Simulation summary

amorphous SiO2 with 2.1 OSiMe3 and 2.1 OH per nm², etch step (*O)3Si(OH) + HF(g) + HF(g) → (*O)2SiF(OH) + *OH + HF(g) (HF breaking the Si-O back bond, with a second HF as the proton's relay), at the Si that starts bonded to O at 1.60, O at 1.61, O at 1.62 and O at 1.65 Å, whose 1.60 Å bond breaks, 1.45 nm² cell; HSE06-D3(BJ)//r2SCAN+rVV10 with a ωB97M-V cluster correction (remark: not checked against measurements; one patch of a glass that a learned potential made; one site of one small amorphous model); coadsorption energy E_coads of both reactant molecules (negative = bound) -0.98 eV; reaction energy from separated reactants to separated products 0.49 eV; energy of the adsorbed products relative to the separated reactants 0.10 eV
a-HfO2 with 6.7 OH/nm², etch step *Hf + *OH + HF(g) + NH3(g) → *Hf-F + H2O(g) + NH3(g) (HF turning OH into H2O, with NH3 as the proton's relay), 1.19 nm² cell; r2SCAN+rVV10 (remark: not checked against measurements; one patch of a glass that a learned potential made); coadsorption energy of the two molecules before reaction (negative = bound) -1.54 eV; reaction energy from the separated reactants to the separated products 0.38 eV; overall reaction energy at the most favorable site found, separated reactants to separated products -0.75 eV
Si(100)-(2×1), with one NH2 and one H on each dimer, and every NH2 on the same side of the row, etch step (*Si)2(*SiH)Si(NH2) + HF(g) + HF(g) → (*Si)2(*SiH)SiF + HF(g) + NH3(g) (HF replacing NH2, with a second HF as the proton's relay), 1.18 nm² cell; HSE06-D3(BJ)//r2SCAN+rVV10 with a ωB97M-V cluster correction (remark: not checked against measurements); coadsorption energy E_coads of both reactant molecules (negative = bound) -1.52 eV; reaction energy from separated reactants to separated products -0.81 eV; energy of the adsorbed products relative to the separated reactants -1.40 eV; energy change on desorption of both gaseous product molecules 0.59 eV
Si0.5Ge0.5(100)-(2×1), with one H on each dimer atom, etch step (*Ge)(*Si)(*SiH)GeF + HF(g) + H2O(g) → (*Ge)(*SiH)GeF2 + *SiH + H2O(g) (HF breaking the Ge-Si back bond, with H2O as the proton's relay), at the Ge that starts bonded to F at 1.77, Si at 2.40, Si at 2.47 and Ge at 2.44 Å, whose 2.40 Å bond breaks, 1.22 nm² cell; r2SCAN+rVV10 (remark: not checked against measurements; one random arrangement of the alloy); coadsorption energy E_coads of both reactant molecules (negative = bound) -1.08 eV; reaction energy from separated reactants to separated products -0.15 eV; energy of the adsorbed products relative to the separated reactants -0.63 eV; E_des of the gaseous product 0.48 eV
H-terminated 4H-SiC(0001) (one H per surface Si atom), etch step (*C)2Si(OH)2 + H2O(g) + H2O(g) → (*C)Si(OH)3 + *CH + H2O(g) (H2O breaking the Si-C back bond, with a second H2O as the proton's relay; once the site has reacted with 1 H2O), 0.98 nm² cell; HSE06-D3(BJ)//r2SCAN+rVV10 (remark: not checked against measurements; on the hexagonally stacked one of this polytype's two terraces); coadsorption energy E_coads of both reactant molecules (negative = bound) -0.98 eV; reaction energy from separated reactants to separated products -0.43 eV; energy of the adsorbed products relative to the separated reactants -0.91 eV; E_des of the gaseous product 0.48 eV
Ge(110), with one H on each top Ge atom, etch step (*Ge)(*GeH)Ge(OH)2 + H2O(g) + H2O(g) → (*GeH)Ge(OH)3 + *GeH + H2O(g) (H2O breaking the Ge-Ge back bond, with a second H2O as the proton's relay; once the site has reacted with 1 H2O), 1.36 nm² cell; rev-vdW-DF2//r2SCAN+rVV10 (remark: not checked against measurements); coadsorption energy E_coads of both reactant molecules (negative = bound) -1.01 eV; reaction energy from separated reactants to separated products -0.36 eV; energy of the adsorbed products relative to the separated reactants -0.61 eV; E_des of the gaseous product 0.25 eV
β-Si3N4(0001) surface with 6.0 NH2 and 6.0 NH groups per nm², etch step (*N)2TiF2 + HF(g) + H2O(g) → (*N)TiF3 + *NH + H2O(g) (HF breaking the Ti-N back bond, with H2O as the proton's relay; once the site has reacted with 1 HF; Ti in place of the reacting Si atom; the site also has a dative bond to *NH2), 1.50 nm² cell; ωB97M-V//r2SCAN+rVV10 (remark: not checked against measurements; a proton is already shared or passed in the adsorbed state); coadsorption energy of the two molecules before reaction (negative = bound) -1.28 eV
amorphous Si2N2O with 1.7 NH2, 3.4 OH and 3.4 NH per nm², etch step (*NH)2(*O)SiF + HF(g) + NH3(g) → (*NH)2SiF2 + *OH + NH3(g) (HF breaking the Si-O back bond, with NH3 as the proton's relay), at the Si that starts bonded to F at 1.59, O at 1.64, N at 1.69 and N at 1.71 Å, whose 1.64 Å bond breaks, 1.18 nm² cell; RPBE//r2SCAN+rVV10 (remark: not checked against measurements; a proton is already shared or passed in the adsorbed state; one patch of a glass that a learned potential made; one site of one small amorphous model; the surface is metastable, as it has a lower form); coadsorption energy E_coads of both reactant molecules (negative = bound) -0.84 eV
GaN(10-10), with one F on each top Ga and one H on each top N, etch step *GaF + *NH + HF(g) + HF(g) → *GaF-F + *NH-H + HF(g) (HF splitting its H-F bond over GaF and NH, with a second HF as the proton's relay), 0.99 nm² cell; rev-vdW-DF2//r2SCAN+rVV10 (remark: not checked against measurements); coadsorption energy E_coads of both reactant molecules (negative = bound) -1.01 eV; reaction energy from separated reactants to separated products 1.35 eV; ΔE_rxn (separated reactants → separated products, best site found) 0.89 eV; energy of the adsorbed products relative to the separated reactants 0.89 eV
a-InGaZnO4 with 6.9 OH/nm², etch step *Zn + *OH + HF(g) + NH3(g) → *Zn-F + H2O(g) + NH3(g) (HF turning OH into H2O, with NH3 as the proton's relay, with its F going to Zn), 1.16 nm² cell; rev-vdW-DF2//r2SCAN+rVV10 (remark: not checked against measurements; one patch of a glass that a learned potential made; the surface is metastable, as it has a lower form); coadsorption energy of the two molecules before reaction (negative = bound) -1.36 eV; reaction energy from the separated reactants to the separated products 0.28 eV; overall reaction energy at the most favorable site found, separated reactants to separated products -0.27 eV